Computed values

formula	case	theory	remark	ionization energy [eV]
HfSSe	2D slab	HSE06@PBE	-	6.2
Bi5SbSe9	2D slab	r2SCAN+D4	-	6.1
MgCl2	sheet	DFT (PBEsol)	-	8.2
CdSb2SnS6	sheet	optB88-vdW	-	6.1
BiSbS3	2D slab	DFT (PBEsol)	doubtful	6.1
GaInSSe	2D slab	r2SCAN meta-GGA	-	6.3
molybdenum disulfide (MoS2)	2D slab, uniaxial Δa/a_0 = +1%, with a the shortest lattice vector	r2SCAN meta-GGA	-	6.1
GaInS2	2D slab	DFT (PBE)	-	6.3
BeSiCSe	2D slab, using the BeSiCTe cell parameters	HSE06 hybrid DFT	doubtful	5.8
In3GaTe2Se2	sheet	SCAN	doubtful	5.8
Sb3In2GaSe6Te3	2D slab	r2SCAN+D3(BJ)	doubtful	4.7
Bi3SbTe6	2D slab	PW91	-	5.2
tungsten disulfide (WS2)	2D slab, both in-plane lattice constants changed by -0.8%	r2SCAN meta-GGA	-	5.9
Sn2SSe3	sheet	HSE06@PBE	doubtful	6.4
SnSb2Te4	2D slab, both in-plane lattice constants changed by -1.5%	DFT-LDA	-	4.7
bismuth selenide (Bi2Se3)	2D slab	SCAN	-	6.2
lead(II) oxide (PbO)	2D slab, in-plane uniaxial ε = -3%, ⊥ shortest lattice translation	HSE06@PBE	-	5.4
molybdenum diselenide (MoSe2)	2D slab, in-plane uniaxial ε = +2.4%, ⊥ shortest lattice translation	rSCAN	-	5.7
ZrSSe	2D slab, using the PtSSe cell parameters	DFT (PBE)	-	5.7
vanadium disulfide (VS2)	2D slab, both in-plane lattice constants changed by +2%	HSE06 hybrid DFT	-	6.8
SbVC2	2D slab, both in-plane lattice constants changed by +1.2%	HSE06 hybrid DFT	doubtful	6.2
MoW2S3Se3	2D slab, in-plane uniaxial ε = +2.4%, ⊥ shortest lattice translation	HSE06@PBE	doubtful	5.5
Mo2S3Se	sheet	DFT (PBEsol)	doubtful	5.6
gallium telluride (GaTe)	2D slab, both in-plane lattice constants changed by +1%	DFT (PBEsol)	-	5.3
ReMo2NbS8	2D slab	DFT (PBE)	-	5.5
Zr3Cl4F2	2D slab	PW91	-	4.1
Sb2SSeI2	2D slab	PBEsol+D3(BJ)	-	5.9
MoSeTe	sheet	optB88-vdW	doubtful	5.6
W3MoS8	2D slab	DFT (PBE)	-	5.7
Tl2ClI	sheet, +3% biaxial strain in its plane	DFT (PBE)	doubtful	5.4
hafnium diselenide (HfSe2)	2D slab, in-plane uniaxial ε = +0.8%, ⊥ shortest lattice translation	DFT-LDA	-	5.6
CoF2	sheet	r2SCAN meta-GGA	-	6.6